Calculated properties

Within HSE06, Al/F co-substituted polar orthorhombic Hf₀.₅Zr₀.₅O₂, Al at 6.25% of the cation sublattice and F at 3.12% of the anion sublattice (zero stress, one Hf₁₅Zr₁₅Al₂O₆₂F₂ special quasirandom structure (SQS)) (remark: not checked against measurements) is found to have a calculated band gap (counting any defect levels) of 5.80 eV. Within r2SCAN, an O atom (bonded to 2 In and 1 Ga; 3.25 Å from the defect) at an O vacancy (charge 0; the missing O was bonded to 2 In and 2 Ga; nearest metals Ga at 1.6 Å, In at 2.0 Å, In at 2.2 Å, Ga at 2.2 Å and Zn at 3.5 Å) in amorphous In-Ga-Zn oxide (In:Ga:Zn = 2:3:1) (remark: such values missed their lab check; a learned potential made the glass) is found to have a quadrupole coupling C_Q of ¹⁷O of 3.52 MHz and a field-gradient asymmetry η of 0.37. Within optB88-vdW//rev-vdW-DF2, the surface reaction SiH₃OC(CH₃)(CHC(CH₃)(O))_ads → acac_ads + SiH₃_ads on Pt(111) (acac: acetylacetonate) (remark: the same calculation in rev-vdW-DF2 missed its lab check; the path may rise further; it probably has a faster way to split; only an estimate, as no saddle converged; further bonds break past the saddle; the top lies below the separated reactants or products) is found to have an energy of the transition state relative to the gas-phase reactant of -1.27 eV. The reaction TiCl4 → TiCl3* + Cl* (dissociative adsorption) on uncovered Ni(111) surface (surface cell area 0.83 nm²) was studied in r2SCAN+rVV10, where its zero-point correction to the activation barrier (from the adsorbed state) equals -0.01 eV, its zero-point correction to the transition-state energy (relative to the separated reactants) equals 0.00 eV, its zero-point correction to the adsorption energy before reaction equals 0.01 eV and its zero-point correction to the reaction energy (from the separated reactants to the product) equals 0.00 eV. Within r2SCAN, an In atom (bonded to 6 O; 3.97 Å from the defect) at an O vacancy holding one H (charge +1; as H on metal; the missing O was bonded to 3 In and 1 Zn; nearest metals In at 2.1 Å, In at 2.2 Å, In at 2.6 Å, Zn at 3.3 Å and In at 3.4 Å) in amorphous In-Zn mixed oxide with a molar In-to-Zn ratio of 5:1 (remark: such values missed their lab check, which had only other elements; a learned potential made the glass) is found to have a quadrupole coupling C_Q of ¹¹⁵In of -305 MHz and a field-gradient asymmetry η of 0.20. The reaction H2S(g) → S(surface) + H2(g) on initially clean TiN(100) after adsorption of 8.4 S atoms per nm² (surface unit cell of 0.71 nm²) was studied in r2SCAN+rVV10 (remark: not checked against measurements; a rebuilt layer, which a real surface needn't reach; the slab may be too thin), where its mean reaction energy (from zero up to this coverage) equals -0.59 eV. A Zn atom (bonded to 4 O; 3.42 Å from the defect) at an O vacancy with one H 2.4 Å away (charge -1; as H on metal; the missing O was bonded to 1 In and 3 Zn; the metals nearest to the vacant site are In at 1.7 Å, Zn at 1.8 Å, Zn at 2.0 Å, Zn at 2.3 Å and In at 3.3 Å) in amorphous In-Zn oxide (In:Zn = 1:3) was studied in r2SCAN (remark: such values missed their lab check; a learned potential made the glass; it may ionize in a larger cell; metals trap two of the electrons, and in HSE06 such forms are almost never as stable as charge +1; the sign means little, as η is near 1), where its quadrupole coupling C_Q of ⁶⁷Zn equals -9.8 MHz and its field-gradient asymmetry η equals 0.98. the clean Pd(111) surface after uptake of 1.3 Cl atoms/nm² (surface unit cell of 0.79 nm²) was studied in rev-vdW-DF2//r2SCAN+rVV10 (remark: its electronic state is in doubt; r2SCAN+rVV10 missed its lab check on level shifts; r2SCAN+rVV10's magnetism here may be an artefact), where its work function equals 5.55 eV and its change in work function from the unmodified surface equals 0.05 eV. The etch step *Hf + *OH + HCl(g) → *Hf-Cl + H2O(g) (HCl turning OH into H2O) on amorphous HfO2 with 6.7 OH per nm² (1.19 nm² cell) was studied in r2SCAN+rVV10 (remark: one patch of a glass that a learned potential made), where its length of the new Hf-Cl bond in the product equals 2.53 Å. SiH₂I on Si-terminated CoSi₂(111) with 1.3 iPr-amd nm⁻² preadsorbed (1.49 nm² cell, iPr-amd: N,N'-diisopropylacetamidinate) was studied in rev-vdW-DF2, where its shortest bond from adsorbate Si to surface Co equals 2.28 Å, its shortest bond from adsorbate Si to surface Si equals 2.73 Å, its longest Si-H bond length within the adsorbate equals 1.51 Å and its Si-I bond length within the adsorbate equals 2.60 Å. Within transition-state theory with Eckart tunneling on ωB97M-V//ωB97X-D3(BJ), the gas-phase protolysis SiH(N(CH3)2)3 + HCl → SiCl(N(CH3)2)3 + H2 (remark: this method missed its lab check on rates) is found to have a log10 of the reaction probability per collision (100 °C, high-pressure limit) of -19.7, a log10 of the reaction probability per collision (200 °C, high-pressure limit) of -16.4, a log10 of the reaction probability per collision (300 °C, high-pressure limit) of -14.2 and a log10 of the reaction probability per collision (400 °C, high-pressure limit) of -12.6. Within RPBE//rev-vdW-DF2, CH₃OH on C₆H₆-precovered Mo(110) (1.7 C₆H₆/nm²) (1.75 nm² surface supercell) (remark: the same calculation in rev-vdW-DF2 missed its lab check on clean surfaces; the clean surface's cell may differ in width) is found to have a change in adsorption energy from the clean surface (positive if weaker) of 0.29 eV. the reaction SiH4* → SiH3* + H* on Ir(211) precovered with 1.6 acac per nm² (1.82 nm² cell, acac: acetylacetonate) was studied in harmonic transition-state theory on rev-vdW-DF2 (remark: this method missed its lab check on clean surfaces' barriers; a bond is so stretched that an adsorbate may be little more than its pieces; the layer rearranges into a higher form than its reference, and a lower one may exist; an adsorbed state may be short-lived; the layer has a lower arrangement that the search missed; counts from the reactant's rearranged layer; the search may have missed a lower arrangement of the layer; the saddle is mainly another motion than the bond's breaking; further bonds break past the saddle), where its log10 of the backward rate constant in s⁻¹ (300 °C, per site at unit coverages) equals -14.6. A Ga atom (bonded to 4 O; 3.97 Å from the defect) at an O vacancy (charge +2; the missing O was bonded to 2 Ga; nearest metals Ga at 2.5 Å, Ga at 2.9 Å, Ga at 3.2 Å, Ga at 3.4 Å and Ga at 3.6 Å) in amorphous Ga2O3 was studied in r2SCAN (remark: not checked against measurements; a learned potential made the glass; includes a lasting rearrangement of the glass; without the cell's charged background, about 0.2 eV higher per unit of positive charge; with the core hole its sign may differ), where its initial-state Ga 1s binding-energy shift (relative to its element's mean in the defect-free film) equals 0.02 eV and its initial-state Ga 1s binding-energy shift (relative to the same atom without the defect) equals -0.04 eV. Within HSE06 on r2SCAN geometries, an In atom (bonded to 6 O at 2.07 to 2.26 Å) in non-crystalline In₂O₃ (quenched structure 6, no defects) (remark: such values missed their lab check, which had only other elements; a learned potential made the glass) is found to have a quadrupole coupling C_Q of ¹¹⁵In of -221 MHz. one additional W atom in normal-density a-SiO₂ (bond-switching model) (net charge 0, mean of the cells) was studied in r2SCAN (remark: the glass is a bond-switching model), where its Bader charge of W (at the transition state of migration) equals 1.01 e, its net spin moment (at the transition state of migration) equals 1 μB, its distance from W to its nearest atom (at the transition state of migration) equals 1.81 Å and its strain energy of the glass (at the transition state of migration) equals 11.32 eV.